{"compound": "Mo2S3Se", "space_group": "P2/m, No. 10", "system": "sheet, 2 layers", "method": "r2SCAN", "E_vac − E_CBM [eV]": 4.5}
{"compound": "strontium copper phosphide (SrCuP)", "space_group": "P63/mmc, No. 194", "method": "PBE", "density of states N(E) averaged over approximately EF ± 0.4 eV [states/eV per atom]": 0.129}
{"compound": "Ti2N2ClBr", "space_group": "Pmm2, No. 25", "system": "sheet, 3 layers", "method": "r2SCAN+rVV10", "cleavage energy [J m⁻²]": 0.3}
{"compound": "In2SbAs", "space_group": "Cm, No. 8", "system": "(0 1 0) slab, 6.7 Å film", "method": "PET-MAD-S 1.6 (machine-learned potential)", "γ_surf [J m⁻²]": 0.5}
{"compound": "HfTiN2", "space_group": "P-6m2", "method": "PET-OMAD-S (machine-learned potential)", "atomic volume [Å^3/atom]": 10}
{"compound": "Ga2Al2In4S3Se5", "space_group": "Pm, No. 6", "method": "PET-OMAD-S+D3(BJ) (machine-learned potential)", "GH [GPa]": 18.07, "Young's modulus E in the Hill approximation [GPa]": 46.50, "largest normal-mode wavenumber at the simulation cell's Brillouin-zone center [cm^-1]": 399.3, "ΔH_mix relative to In4Ga4S3Se5 (Pm) and In4Al4S3Se5 (Pm) [meV atom⁻¹]": -12.23, "ν_VRH": 0.287}
{"compound": "Rb2SbBr6", "space_group": "Fm-3m, No. 225", "system": "(1 1 1) slab, 12.3 Å film", "method": "PBEsol", "remark": "doubtful: the k-mesh, or the interpolation on it, may be too coarse", "E_vac − EF [eV]": 5.4}
{"compound": "Pb6S3SeTe2", "space_group": "P2/m, No. 10", "method": "PET-OMat-S (machine-learned potential)", "bulk modulus B [GPa]": 46}
{"compound": "intermetallic PtCuAl4", "space_group": "R-3m, No. 166", "system": "C_i^0, 24-atom cell, from the pure elements", "method": "r2SCAN", "E_form [eV]": 2.4}
{"compound": "B4 MgO", "system": "(10-10) slab, 8.6 Å film", "method": "rigid-ion Morse (force field)", "γ_surf [J m⁻²]": 1.2, "experimental value": "MgO (Fm-3m): mean surface energy = 1 J/m² (298 K, in vacuum)"}
{"compound": "hexagonal Y2O3", "space_group": "P-3m1, No. 164", "system": "(11-20) slab, 3.7 Å film", "method": "PBEsol", "remark": "doubtful: it includes the strain energy of another functional's geometry", "γ_surf [J m⁻²]": 1.3, "experimental value": "Y2O3 (cubic, Ia-3): mean surface energy = 1.66 J/m² (surface enthalpy)"}
{"compound": "WMoN2", "space_group": "P3m1", "method": "PBEsol", "elastic stiffness constant C33 [GPa]": 676.9, "elastic stiffness constant C44 [GPa]": 50.42}